rhombohedral ordered Hf0.5Zr0.25Ti0.25N (R-3m) / GGA-PBEsol / elastic constant C33 457.6 GPa / elastic constant C44 209.6 GPa / Poisson's ratio (Hill average) 0.238 / longitudinal speed of sound in a polycrystal 7.003 km/s / transverse speed of sound in a polycrystal 4.108 km/s / elastic Debye temperature 609.5 K
Hf2Ti4In2C (I4/mmm), neutral In-on-Ti antisite, 36-atom cell, from the pure elements / HSE (remark: doubtful: it includes the strain energy of another functional's geometry) / defect formation energy 1.2 eV
tetragonal Mn-Ni-Al compound Mn2NiAl3 (P4/mmm), (110)-oriented surface, 7.8 Å thick film / r²SCAN / surface energy 1.7 J/m2
CuI (P-3m1), S substituting for I, 1 in 18 / HSE06+D3(BJ) / net spin moment of the cell 1 μB / largest spin moment on one atom 0.161 μB
monoclinic Eu2CN2Cl2 (C2/m), (010)-oriented surface, 10.3 Å thick film / r²SCAN / electron affinity 1.5 eV
manganese silver aluminum sulfide (Mn2Ag2AlS6), (010)-oriented film, thickness t ≈ 10 Å (ordered-cell indices), Se substitution at the outermost S sites / r²SCAN / work function 5.5 eV
La2InGe (Amm2), (010) surface, 13.9 Å film / LDA / work function 3.2 eV
orthorhombic strontium iridium oxide (Sr2IrO3) (Immm), (100)-oriented surface, 7.3 Å thick film / HSEsol / work function 2.2 eV
rhombohedral Zr3NO (R-3) / SOGGA (remark: doubtful: it includes the strain energy of another functional's geometry) / energy of formation -1.9 eV/atom
hexagonal zirconium niobium aluminum carbide (ZrNbAlC) (P-6m2), neutral carbon vacancy defect, pure-element reservoirs, 32-atom supercell / r2SCAN+rVV10 / defect formation energy 3.4 eV
tetragonal Cs2TiClBr5 (I4mm), (100)-oriented surface, 3.7 Å thick film / GGA-PBEsol / electron affinity 4.5 eV
L12 Pt3In (Pm-3m), Ge substituting for Pt, 1 in 24 / GGA-PBEsol / density of states within about 0.4 eV of the Fermi level 0.505 states/eV per atom
beta-indium sulfide, mercury substituting for indium (site 2 of 3), sublattice concentration 1/16 / HSE (remark: doubtful) / net spin moment of the cell 1 μB
orthorhombic ordered BaS0.2Se0.8 (Immm), (100)-oriented surface, 6.9 Å thick film / GAM (remark: doubtful: it includes the strain energy of another functional's geometry) / surface energy 0.7 J/m2
layered perovskite Sr2VO4, (100)-oriented surface, 9.4 Å thick film / r2SCAN+rVV10 / density of states within about 0.2 eV of the Fermi level 0.148 states/eV per atom / spin polarisation near the Fermi level 94.86 % / largest spin moment on one atom 1.107 μB
monoclinic hafnium oxide (P2_1/c), yttrium substituting for hafnium, Y doping level: 25% / r²SCAN / net spin moment of the cell 1 μB / largest spin moment on one atom 0.247 μB